Simulation summary

At the DFT (r2SCAN) level, Zn4SiGe3O12 in Cm ((010) in-plane biaxial strain of +3%) shows an atomic volume of 13.7 Å³ per atom.